* Y4MnS7 in Cm: HSE06 theoretical band gap 1.82 eV
* PuTcPH2 in Cmcm: HSE06 theoretical band gap 0.00 eV
* In2UI4Cl2 in C2/m: HSE06 theoretical band gap 2.30 eV
* LiInGe2O6 in C2/c: HSE06 theoretical band gap 4.43 eV
* NaTcO(PO4) in C2/c: r2SCAN theoretical band gap 1.24 eV
* Cu2MgF6 in Pnnm: HSE06 theoretical band gap 4.84 eV
* NbWMoCr in F-43m: r2SCAN theoretical band gap 0.00 eV
* Cs4Ce3NdS8 in R-3m: HSE06 (remark: 4f levels left out) theoretical band gap 2.79 eV
* AgSO4 in Pnma: HSE06 theoretical band gap 1.78 eV
* MnTiS4 in C2/m: HSE06 theoretical band gap 0.31 eV
* CsLuCr2O8 in P-3m1: HSE06 theoretical band gap 3.97 eV
* Sc4Nb2Al3C3 in C2/c: r2SCAN theoretical band gap 0.00 eV
* MgHg3Se4 in P-43m: GW (G₀W₀@HSE06) theoretical band gap 1.06 eV
* Ca3Co4Ge4 in I-43m: r2SCAN theoretical band gap 0.00 eV
* Na2SnGeO4 in Pmn21: r2SCAN theoretical band gap 3.24 eV
* C15H14CuIN6O2 in P-1: HSE06 theoretical band gap 2.60 eV
* SrAuSb in P-6m2: HSE06 theoretical band gap 0.00 eV
* Rb2MoI5Br in Fmm2: HSE06 theoretical band gap 0.17 eV
* Cs2ScInI6 in Fm-3m: HSE06 theoretical band gap 2.55 eV
* BiSbO3 in Pnnm: HSE06 theoretical band gap 3.80 eV
* Cs3Eu2I2Br5 in I4/mmm: HSE06 theoretical band gap 3.17 eV
* CaSn2S3 in P-3m1: HSE06 theoretical band gap 0.89 eV
* Sr3HgBr8 in R-3m: HSE06 theoretical band gap 2.78 eV
* Ba3Sc2PuO9 in P-3m1: HSE06 theoretical band gap 2.48 eV